DFT results

## Ti4GaAl (space group C2/m)
r²SCAN results
field gradient Vzz (Ga): 6.60 ×10²¹ V/m²
field gradient's asymmetry (Ga): 0.43
quadrupole coupling size (Ga): 27.3 MHz
highest NQR line (Ga): 14.1 MHz
field gradient Vzz (Al): 2.64 ×10²¹ V/m²
field gradient's asymmetry (Al): 0.18